The reaction B-O + HF → B-F + H-O of one molecule with one B-O bond in borosilicate glass with an atomic ratio B:Si = 4:15 (modeled as Si30B8O72) (min. found across such bonds) was studied in rev-vdW-DF2 on r²SCAN+rVV10 geometries (remark: barely checked against measurements; the glass is a bond-switching model; probably about 0.2 eV too low, to judge by coupled cluster on molecules), where its transition-state energy relative to the gas-phase molecule and pristine glass equals 0.34 eV.
Si–O bond cleavage in Si(OH)3-OGe(OH)3 (a cluster model of SiGe oxide) by aqueous OH⁻ (3 additional explicit H₂O, etchant at 1 mol L⁻¹, associative reaction path) was studied in ωB97M-V/SMD//B3LYP-D4 (remark: this method missed its lab check), where its Gibbs free energy of association of the separated reactants into the reactant complex at 25 °C equals -25.6 kJ/mol, its ΔG_TS1 referenced to the separate reactants (Si–O bond making and H transfer, T = 25 °C) equals 22.7 kJ/mol, its ΔG(INT) vs. separated reactants (adduct, 25 °C) equals -8.5 kJ/mol, its G_rel(TS2) at 25 °C (Si–O bond rupture, isolated reactants = 0) equals 15.3 kJ/mol and its G(product complex) − G(separated reactants) at 25 °C equals -19.3 kJ/mol.
the Al(C2H5)3Cl* + TaCl4* → Al(C2H5)2Cl* + Ta(C2H5)Cl4* step on the (110) surface of Al3Ta with Al termination was studied in optB88-vdW//rev-vdW-DF2 (remark: this method puts whole depositions too far uphill; the program warned about an electronic state), where its reaction energy with each species adsorbed separately equals 0.38 eV.
the formation of PtH(CH3)2Cl(CO)2 from Pt(CH3)2(CO)2 and HCl by gas-phase oxidative addition was studied in r²SCAN-D4//ωB97X-D3(BJ) (remark: the same calculation in ωB97M-V missed its lab check on activation energies), where its singlet TS enthalpy relative to isolated reactants (T = 298 K) equals 139.0 kJ/mol.
The reaction O-MoCl4* + AlMe3 → O-MoMeCl3* + AlMe2Cl (ligand swap with a co-reactant; following O-H* + MoCl5 → O-MoCl4* + HCl; the grafted Mo is bonded to one O of the surface) on α-cristobalite SiO2(101) terminated by 4.9 non-geminal single silanol groups per nm² (periodic surface cell, 1.63 nm²) was studied in HSE06-D3(BJ)//r²SCAN+rVV10 with a ωB97M-V cluster correction (remark: not checked against measurements), where its energy of the separated products relative to the separated reactants equals -0.92 eV, its ΔE_rxn from the separated reactants to the adsorbed products, prior to desorption equals -1.15 eV and its energy of desorption of the gaseous product equals 0.23 eV.
The ligand transfer F* + Sn(acac)2 → acac* + SnF(acac), which hands acac to a top Al atom (originally bonded to 3 O and 3 F) on (0001) surface of fluorinated α-Al2O3, 15.3 F atoms/nm² (1.37 nm^2 surface supercell) was studied in r²SCAN+rVV10 (remark: not checked against measurements), where its initial-state adsorption energy E_ads (negative values indicate binding) equals -0.65 eV and its ΔE (separated reactants → separated products) equals 1.41 eV.
a free-standing (111) film of 5 cation layers cut from monoclinic (P21/c) ZrO2 (with 4 × (O replaced by NH) on each face per 49 Å² cell) was studied in r²SCAN+rVV10 (remark: not checked against measurements), where its cation interlayer distance d_1,2, counted from the surface and averaged over the two sides of the slab equals 2.805 Å and its cation interlayer distance d_2,3, counted from the surface and averaged over the two sides of the slab equals 2.840 Å.
A surface Pd atom (bonded to 9 Pd, and to N of the adsorbate; 0.1 Å above the adsorbate-free surface's top heavy atom; one of 2 alike) beside the adsorbed product of the step SiMe3(NMe2) → SiMe3* + NMe2* on bare Pd(111) (coverage 0.95 per nm²) was studied in RPBE ΔSCF on r²SCAN+rVV10 geometries (remark: its lab check passed, but had no case like this; the product may have lower forms), where its Pd 3d5/2 XPS peak position on a Fermi-referenced binding-energy scale calibrated with one measured line equals 335.46 eV and its ΔBE(Pd 3d5/2) vs. the substrate peak equals 0.37 eV.
Within PBE0-D3(BJ), the gas-phase reaction Zn(OEt)2 + NH3 → Zn(NH2)(OEt) + EtOH (remark: not checked against measurements) is found to have a reaction enthalpy at 298 K of 14.6 kJ/mol and a reaction entropy ΔSr (298 K, 1 bar) of 29 J/(mol K).
the elementary step Si2H6* + * → SiH3SiH2* + H* on tetragonal MoSi2(112) with Si termination was studied in RPBE//rev-vdW-DF2, where its transition-state energy relative to the gas-phase reactant equals 0.68 eV.
Within ωB97M-V//ωB97X-D3(BJ), gas-phase decomposition of the AsH2(CF3)⁻ anion to CF3⁻ and neutral AsH2 (remark: not checked against measurements; the ion is at best metastable) is found to have a dissociation energy at 0 K of 0.64 eV.
A pair made of Al incorporated on the Si sublattice and interstitial O in 4H-SiC in P6_3mc (4H polytype, charge 0, spin 1/2, on the quasi-cubic site of Si, about Cs symmetry, nucleus: C with 4 Si at 1.86 to 1.90 Å, 2.84 Å from the atom with the most spin, mean of 2 alike) was studied in HSE, where its principal ¹³C hyperfine coupling constant of smallest magnitude equals 14.4 MHz, its intermediate-magnitude principal value of the ¹³C hyperfine tensor equals 14.6 MHz, its principal ¹³C hyperfine coupling constant of largest magnitude equals 26.4 MHz and its core polarisation term of the ¹³C isotropic HFCC equals -3.71 MHz.